Computed values

HSE06 run on O vacancy with added H near the amorphous SiO2/amorphous InGaZnO4 interface (model 2), 0.5 Å from interface 2 on the amorphous InGaZnO4 side (remark: one site in one model; the defect moves or rebonds away from this site; a lower structure may be missing; the passivant doesn't stay bonded at the defect; binding against interstitial H probably comes from the glass's unlike sites, not an attraction; includes a wider rearrangement of the stack; not checked against measurements) finished: Eb (positive if bound) vs. interstitial H 5.0 Å into amorphous SiO2, EF at mid-gap of amorphous InGaZnO4 = 0.36 eV